Computed values

## amorphous HfO₂ film surface with an areal OH density of 6.7/nm², trimethylgallium adsorbed on a full inhibitor layer of aniline (bound by aniline + OH* → C6H6N* + H2O; 4.2 per nm²), less one molecule per cell,, 1.19 nm² periodic slab model
transition-state theory on ωB97M-V//r²SCAN+rVV10 results
remark: not checked against measurements; one patch of a glass that a learned potential made; with estimated vibrations
k_B T² d ln k_des/dT for molecular desorption at 250 °C: 0.66 eV
log10(k_des/s⁻¹) for molecular desorption at 150 °C: 8.2
log10(k_des/s⁻¹) for molecular desorption at 250 °C: 9.8
log10(k_des/s⁻¹) for molecular desorption at 350 °C: 10.8

## clean W(110) surface, tris(cyclopentadienyl)lanthanum adsorbed on a full inhibitor layer of (dimethylamino)trimethylsilane (bound by SiMe3(NMe2) → SiC5H14N* + ½ H2; 2.0 per nm²), less one molecule per cell,, 1.48 nm² periodic slab model
transition-state theory on rev-vdW-DF2//r²SCAN+rVV10 results
remark: not checked against measurements; with estimated vibrations
k_B T² d ln k_des/dT for molecular desorption at 250 °C: 2.41 eV
log10(k_des/s⁻¹) for molecular desorption at 150 °C: -9.2
log10(k_des/s⁻¹) for molecular desorption at 250 °C: -3.7
log10(k_des/s⁻¹) for molecular desorption at 350 °C: 0.1

## model Ru native oxide: disordered RuO₂ overlayer on Ru(0001), 3.8 OH per nm², tetrakis(dimethylamido)hafnium adsorbed on a full inhibitor layer of acetylacetone (enol) (bound by Hacac + OH* → C5H7O2* + H2O; 2.5 per nm²), 1.57 nm² periodic slab model
transition-state theory on rev-vdW-DF2//r²SCAN+rVV10 results
remark: not checked against measurements; its electronic state is in doubt; one patch of a glass that a learned potential made; with estimated vibrations
k_B T² d ln k_des/dT for molecular desorption at 250 °C: 1.03 eV
log10(k_des/s⁻¹) for molecular desorption at 150 °C: 9.9
log10(k_des/s⁻¹) for molecular desorption at 250 °C: 12.3

## bare Ru(0001), bis(acetylacetonato)dicarbonylruthenium adsorbed on a full inhibitor layer of bis(dimethylamino)dimethylsilane (bound by SiMe2(NMe2)2 → SiC6H17N2* + ½ H2; 1.9 per nm²), less one molecule per cell,, 1.57 nm² cell
transition-state theory on r²SCAN+rVV10 results
remark: not checked against measurements; with estimated vibrations
k_B T² d ln k_des/dT for molecular desorption at 250 °C: 2.74 eV
log10(A_des / s⁻¹) for molecular desorption at 250 °C: 20.4
log10(k_des/s⁻¹) for molecular desorption at 150 °C: -12.2
log10(k_des/s⁻¹) for molecular desorption at 250 °C: -6.0
log10(k_des/s⁻¹) for molecular desorption at 350 °C: -1.7